MgZnS2 (space group P-4m2), neutral Zn vacancy, under +1.5% of biaxial strain in the (001) plane, 32-atom cell, from the pure elements by LDA (remark: doubtful) -> E_form 4.55 eV
AuCu2Sn3 (space group P-3m1), neutral Au interstitial, 36-atom cell, from the pure elements by optB88-vdW (remark: doubtful: it includes the strain energy of another functional's geometry) -> E_form 1.09 eV